{"compound": "interstitial hydrogen in amorphous indium gallium oxide (In:Ga = 3:1)", "method": "HSE06", "remark": "a learned potential made the glass; not checked against measurements", "standard deviation over sites of the lowest single-hop barrier (charge +1, the proton moves to another O) [eV]": 0.22}
{"compound": "a-SiO2", "system": "one Kr atom, at one cell's bottleneck, in a ring of 7 Si and 7 O atoms, centred 2.19 Å from the nearest atom of the undisturbed glass, closest contact Kr to O 2.63 Å", "method": "r2SCAN on r2SCAN+rVV10 geometries", "remark": "not checked against measurements; a learned potential made the glass", "barrier to permeation (highest point of the easiest path through the glass, relative to the free gas) [eV]": 2.00, "barrier to diffusion (highest point of the easiest path through the glass, relative to the lowest site) [eV]": 1.91}
{"compound": "alpha-germanium", "system": "substitutional vanadium, charge -1, 2 unpaired electrons", "method": "PBEsol", "remark": "from a small supercell, whose images affect the defect strongly; the host's gap nearly or wholly closes in this functional", "stretching force constant between V and Ge (the 4 nearest Ge) [eV/Å²]": 7.8}
{"compound": "gaseous CF2", "method": "PBE0-D3(BJ)", "dipole moment [D]": 0.65, "HOMO energy [eV]": -8.83, "calculated HOMO-LUMO gap [eV]": 6.51, "zero-point energy [kJ/mol]": 18.4, "standard entropy at 298 K [J/(mol K)]": 241, "harmonic wavenumber of the strongest infrared band [cm-1]": 1149}
{"compound": "a-HfO2 with an OH site density of 6.7 sites/nm²", "system": "inhibitor layer of 1,2,4-triazole (bound by triazole + OH* → C2H2N3* + H2O), 1.19 nm² cell, 0.8 molecules per nm²", "method": "r2SCAN+rVV10", "remark": "one patch of a glass that a learned potential made", "mean length of the N-Hf bonds to the surface [Å]": 2.28, "mean Bader charge of a molecule's largest adsorbed fragment [e]": -0.71, "change in the cell's dipole moment from the uninhibited surface (positive if its positive end points outward) [e Å]": -0.31}
{"compound": "In-Ga-Zn oxide (amorphous, 1:1:2 metal atomic ratio)", "system": "Ga atom (neighbours O at 1.78, 1.80 and 1.81 Å; nearest metal In at 2.99 Å; 1.8 Å from the defect) at an O vacancy (charge +1; the missing O was bonded to 1 In and 2 Ga; nearest metals Ga at 1.8 Å, Ga at 1.8 Å, In at 2.3 Å, Zn at 3.1 Å and Ga at 3.4 Å)", "method": "r2SCAN", "remark": "a learned potential made the glass; this form is never the stable one in HSE06", "net s spin on the atom (in its PAW sphere) [electrons]": 0.023, "net p spin on the atom (in its PAW sphere) [electrons]": 0.053, "net d spin on the atom (in its PAW sphere) [electrons]": 0.016}
{"compound": "amorphous InGaZnO4 with 6.9 OH per nm²", "system": "surface O atom (bonded to H and Ga, and to In of the adsorbate; donating an H bond to O; 1.9 Å below the adsorbate-free surface's top heavy atom; one of 2 alike) beside intact adsorbed InCl3, coverage 0.86 per nm²", "method": "PBEsol ΔSCF on r2SCAN+rVV10 geometries", "remark": "its lab check passed, but had no case like this; one small patch, and a learned potential made the glass; the surface is metastable, as it has a lower form; partly dissociated, with a bond stretched by over 18%; a bond of the surface opens", "core-level O 1s binding energy (from the vacuum level of the adsorbate-free surface, calibrated to one measured line) [eV]": 535.72, "core-level O 1s binding-energy shift (relative to the substrate's own line) [eV]": 1.08}
{"compound": "gas-phase ion-pair formation e⁻ + SiHMe(OEt)2 → SiH(OEt)2⁺ + CH3⁻ + e⁻", "method": "PBE0-D3(BJ)//ωB97X-D3(BJ)", "remark": "not checked against measurements", "thermochemical threshold energy at 0 K [eV]": 10.21}